Hf4NbZn5 [P4/mmm], (101) surface, 13.0 Å film by r²SCAN => ⟨dNN⟩ 2.792 Å, vertical distance between the film's topmost and bottommost nuclei 12.71 Å, minimum atomic pair distance r_min 2.731 Å
alpha-B [R-3m], (10-11) surface, 12.0 Å film by r²SCAN => ⟨dNN⟩ 1.702 Å, vertical distance between the film's topmost and bottommost nuclei 10.69 Å, minimum atomic pair distance r_min 1.584 Å
MgZn2P2 [P-3m1], (11-20) surface, 5.9 Å film by HSE => ⟨dNN⟩ 2.446 Å, vertical distance between the film's topmost and bottommost nuclei 4.275 Å, minimum atomic pair distance r_min 2.388 Å
(010) monoclinic Al₃B₂P₄As surface [Cm, monoclinic], 3.6 Å slab by HSE => ⟨dNN⟩ 2.025 Å, vertical distance between the film's topmost and bottommost nuclei 2.510 Å, minimum atomic pair distance r_min 1.866 Å
GdCuCd [P-62m], (10-10) surface, 12.8 Å film by GGA-PBEsol => ⟨dNN⟩ 2.772 Å, vertical distance between the film's topmost and bottommost nuclei 11.34 Å, minimum atomic pair distance r_min 2.677 Å
(101̄0) trigonal HfZr₂Ru₃ surface [P3̄m1, trigonal], 3.9 Å slab by r²SCAN => ⟨dNN⟩ 2.542 Å, vertical distance between the film's topmost and bottommost nuclei 2.607 Å, minimum atomic pair distance r_min 2.441 Å
(101) tetragonal Ca₃La₄ surface [I4/mmm, tetragonal], 11.1 Å slab by r²SCAN => ⟨dNN⟩ 3.611 Å, vertical distance between the film's topmost and bottommost nuclei 10.24 Å, minimum atomic pair distance r_min 3.440 Å
monoclinic In₂Sb₄Se₄Te₅ [Cm, monoclinic], freestanding sheet, 2L by r²SCAN+D3(BJ) => ⟨dNN⟩ 2.857 Å, thickness between the outermost atoms 17.16 Å, mean layer spacing 10.02 Å
Zr4PtGa [I422], (100) surface, 13.3 Å film by r²SCAN => ⟨dNN⟩ 2.768 Å, vertical distance between the film's topmost and bottommost nuclei 11.60 Å, minimum atomic pair distance r_min 2.680 Å
Ag2ClBr [Fmm2], (010) surface, 5.9 Å film by HSE => ⟨dNN⟩ 2.595 Å, vertical distance between the film's topmost and bottommost nuclei 4.268 Å, minimum atomic pair distance r_min 2.553 Å
(001) monoclinic RbNaCdO₂ surface [C2/c, monoclinic], 9.6 Å slab by HSE => ⟨dNN⟩ 2.274 Å, vertical distance between the film's topmost and bottommost nuclei 8.603 Å, minimum atomic pair distance r_min 2.009 Å
Co3PdNi2 [P-6m2], (11-20) surface, 5.1 Å film by r²SCAN => ⟨dNN⟩ 2.415 Å, vertical distance between the film's topmost and bottommost nuclei 4.302 Å, minimum atomic pair distance r_min 2.367 Å
Ti2TaMn3 [P4/mmm], (110) surface, 8.4 Å film by r²SCAN (remark: doubtful) => ⟨dNN⟩ 2.587 Å, vertical distance between the film's topmost and bottommost nuclei 6.818 Å, minimum atomic pair distance r_min 2.576 Å
(100) orthorhombic Li₄CuNCl₂ surface [Immm, orthorhombic], 9.0 Å slab by r²SCAN => ⟨dNN⟩ 2.057 Å, vertical distance between the film's topmost and bottommost nuclei 7.204 Å, minimum atomic pair distance r_min 1.768 Å
(101̄0) hexagonal La₆ZnBi₂ surface [P6̄2m, hexagonal], 15.0 Å slab by r²SCAN => ⟨dNN⟩ 3.209 Å, vertical distance between the film's topmost and bottommost nuclei 13.32 Å, minimum atomic pair distance r_min 3.035 Å
(010) orthorhombic Sr₃SeTe₂ surface [Immm, orthorhombic], 13.0 Å slab by HSE => ⟨dNN⟩ 3.205 Å, vertical distance between the film's topmost and bottommost nuclei 10.13 Å, minimum atomic pair distance r_min 3.127 Å
(112̄0) trigonal ordered Cd₀.₇₅Zn₀.₂₅S₀.₇₅Te₀.₂₅ surface [P3m1, trigonal], 6.2 Å slab by HSE => ⟨dNN⟩ 2.456 Å, vertical distance between the film's topmost and bottommost nuclei 5.138 Å, minimum atomic pair distance r_min 2.257 Å
(001) tetragonal TiNb surface [P4/nmm, tetragonal], 6.4 Å slab by r²SCAN => ⟨dNN⟩ 2.772 Å, vertical distance between the film's topmost and bottommost nuclei 4.634 Å, minimum atomic pair distance r_min 2.772 Å
Sc₅HfZn₆, (010)-oriented film, ~14 Å thick ({110} of the parent cubic lattice), outermost Sc replaced by Zr by GGA-PBEsol => ⟨dNN⟩ 2.827 Å, thickness between the outermost atoms 11.65 Å, distance from a substituted site to the nearest host atom in the film 2.835 Å
(001) cubic Cr₄SnS₈ surface [F4̄3m, cubic], 10.0 Å slab by r²SCAN => ⟨dNN⟩ 2.360 Å, vertical distance between the film's topmost and bottommost nuclei 7.918 Å, minimum atomic pair distance r_min 2.277 Å
(101) tetragonal V₃Rh₂ surface [I4/mmm, tetragonal], 8.6 Å slab by r²SCAN => ⟨dNN⟩ 2.392 Å, vertical distance between the film's topmost and bottommost nuclei 7.180 Å, minimum atomic pair distance r_min 2.294 Å
(101̄0) hexagonal Ti₃Cu₄Si₂ surface [P6̄2m, hexagonal], 5.2 Å slab by r²SCAN => ⟨dNN⟩ 2.397 Å, vertical distance between the film's topmost and bottommost nuclei 3.982 Å, minimum atomic pair distance r_min 2.339 Å
(010) monoclinic Ga₄N₃As surface [Cm, monoclinic], 6.7 Å slab by r²SCAN => ⟨dNN⟩ 1.947 Å, vertical distance between the film's topmost and bottommost nuclei 6.731 Å, minimum atomic pair distance r_min 1.838 Å
galena (lead sulfide) [Fm3̄m, cubic], (110) face, 8.3 Å slab by r²SCAN => ⟨dNN⟩ 2.736 Å, vertical distance between the film's topmost and bottommost nuclei 6.491 Å, minimum atomic pair distance r_min 2.732 Å